Calculated properties

Ag$_6$Au$_2$Al intermetallic (Immm) / vdW-DF2 / density of states within about 0.4 eV of the Fermi level 0.300 states/eV per atom / energy of mixing from Ag8Al and Au8Al in the I4/mmm structure -37.78 meV/atom
MgScIr$_4$Ga$_2$ intermetallic (P4/mmm), Sn incorporated on the Ga sublattice (site 2 of 2), Sn doping level: 12.5% / DFT (LDA) / density of states within about 0.4 eV of the Fermi level 0.184 states/eV per atom
Hf$_4$Ir$_4$Co$_4$Zn$_3$In (P$\bar{4}$3m) / DFT-PBEsol (remark: doubtful) / energy of mixing from HfIrCoIn and HfIrCoZn in the F-43m structure 9.898 meV/atom
tin germanide Sn$_5$Ge$_7$ (P3), B incorporated on the Ge sublattice (next to 4 Sn), 1 in every 21 substituted / r2SCAN+rVV10 / substitution energy 0.76 eV